First-principles data

## amorphous 71.5ZnO·24.9SnO2·3.6Al2O3
r²SCAN with HSE06's shift results
remark: a learned potential made the glass
refractive index at 633 nm: 2.042

## amorphous (In2O3)0.362(Ga2O3)0.213(ZnO)0.425
r²SCAN with HSE06's shift results
remark: a learned potential made the glass
refractive index at 633 nm: 2.058

## amorphous 65.3Ga2O3·34.7SiO2
r²SCAN with HSE06's shift results
remark: a learned potential made the glass
refractive index at 633 nm: 1.764

## amorphous B49Si35H16 at 2.037 g/cm³
r²SCAN with HSE06's shift results
remark: a learned potential made the glass; this method failed a lab check: refractive index
refractive index at 633 nm: 3.320

## amorphous (In2O3)0.449(SnO2)0.551
r²SCAN with HSE06's shift results
remark: a learned potential made the glass
refractive index at 633 nm: 2.124

## amorphous Zn40Sn31In18Al11 oxide
r²SCAN with HSE06's shift results
remark: a learned potential made the glass
refractive index at 633 nm: 2.021

## amorphous 34.2In2O3·47SnO2·18.8MgO
r²SCAN with HSE06's shift results
remark: a learned potential made the glass
refractive index at 633 nm: 2.061

## amorphous Zn53Sn26In21 oxide
r²SCAN with HSE06's shift results
remark: a learned potential made the glass
refractive index at 633 nm: 2.098